Simulation summary

Compound	Symmetry	Case	Theory	Remark	Formation enthalpy [eV]
trigonal MgPb₃Se₆Sn₂	P3m1	neutral Pb-on-Se antisite (Pb(Se)) (site 6 of 6), relative to the pure elements, supercell of 36 atoms	MACE-MPA-0 (machine-learned potential)	-	2.7
PbSn5Se6	C2/m	neutral F interstitial, 36-atom cell, from the pure elements	DFT-r2SCAN	doubtful: the cells may differ in a second way, such as a distortion that only some of them made, so their differences needn't come from the stated change	-2.6
tetragonal Nb₄Pd₅	I4/mmm	neutral Pd-on-Nb antisite (Pd(Nb)), 27-atom host supercell, Pd-rich regime	DFT-PBEsol	-	-0.9
monoclinic Au₅Mg₂Pd₅	C2/m	neutral Au vacancy (V(Au)) (next to 2 Au, 4 Mg and 6 Pd), relative to the pure elements, supercell of 36 atoms	MACE-MPA-0 (machine-learned potential)	-	1.4
trigonal AlAs₃B₂	P3m1	neutral Al vacancy (V(Al)), relative to the pure elements, supercell of 54 atoms	DFT-PBEsol	doubtful	0.4
monoclinic CO₄Si	P2₁	neutral O vacancy (V(O)) (site 3 of 4), relative to the pure elements, supercell of 24 atoms	PBEsol+D3(BJ)	doubtful: it includes the strain energy of another functional's geometry	4.9
KNa2YI6	R3	neutral H interstitial, 30-atom cell, from the pure elements	DFT (LDA)	doubtful: it includes the strain energy of another functional's geometry	1.7
rhombohedral Cl₂KTl	R3̄m	neutral Tl vacancy (V(Tl)), relative to the pure elements, supercell of 28 atoms	DFT-r2SCAN	-	2.9
orthorhombic NbRu₂Ta₃W₂	Pmm2	neutral Nb-on-W antisite (Nb(W)), relative to the pure elements, supercell of 32 atoms	TM	doubtful: it includes the strain energy of another functional's geometry	0.1
tetragonal CoCr₂	I4/mmm	neutral Cr-on-Co antisite (Cr(Co)), 27-atom host supercell, Co-rich regime	SevenNet-0 (machine-learned potential)	-	0.0
monoclinic Cu₆InZn₆	C2/m	neutral Zn vacancy (V(Zn)) (site 1 of 3), relative to the pure elements, supercell of 26 atoms	DFT-r2SCAN	doubtful	0.7
monoclinic HfO₄V	P2/c	neutral Li interstitial (Liᵢ), relative to the pure elements, supercell of 24 atoms	r2SCAN+D3(BJ)	doubtful: it includes the strain energy of another functional's geometry	-0.7
Ba2Rh3PdSb4	P-4m2	neutral Sb vacancy (site 3 of 3), 30-atom cell, from the pure elements	DFT-HSE06	doubtful: it includes the strain energy of another functional's geometry	2.1
rhombohedral Al₃As₂InSb₂	R3m	neutral Sb-on-In antisite (Sb(In)), relative to the pure elements, supercell of 32 atoms	DFT-PBEsol	-	1.7
trigonal GaPdU	P31m	neutral U vacancy (V(U)), relative to the pure elements, supercell of 27 atoms	DFT (LDA)	doubtful: it includes the strain energy of another functional's geometry	1.3
AsS₂Sb₂	-	neutral As vacancy (V(As)) in a sheet, relative to the pure elements, supercell of 30 atoms	GAM	doubtful: it includes the strain energy of another functional's geometry	1.4
tetragonal AgMg₅Rh	P4/mmm	neutral interstitial Ag (Agᵢ), relative to the pure elements, supercell of 28 atoms	rSCAN	doubtful: it includes the strain energy of another functional's geometry	-0.7
SrCuMnSe3	Cmcm	neutral Mn vacancy, 36-atom cell, from the pure elements	PET-OMat-S (machine-learned potential)	-	1.3
orthorhombic Fe₆Ga₆Y	Immm	neutral Fe-on-Ga antisite (Fe(Ga)) (site 2 of 3), relative to the pure elements, supercell of 26 atoms	DFT-PBEsol	-	1.1
tetragonal AuGaMg₂Sr	I4mm	neutral Au-on-Ga antisite (Au(Ga)), relative to the pure elements, supercell of 25 atoms	DFT-r2SCAN	-	-0.8
tetragonal Ag₅MgSr	I4̄m2	neutral interstitial Sr (Srᵢ), relative to the pure elements, supercell of 28 atoms	SevenNet-l3i5 (machine-learned potential)	-	4.1
Sr3Ag2	R-3	neutral Ag vacancy, 30-atom cell, Ag-rich	DFT-r2SCAN	-	0.8
trigonal GeSe₃Sn₂	P3m1	neutral Se-on-Sn antisite (Se(Sn)) (site 2 of 2), relative to the pure elements, supercell of 24 atoms	DFT-r2SCAN	doubtful: it includes the strain energy of another functional's geometry	1.7
tetragonal Ga₃In₂P₅	I4̄m2	neutral In vacancy (V(In)), relative to the pure elements, supercell of 30 atoms	r2SCAN+rVV10	-	4.3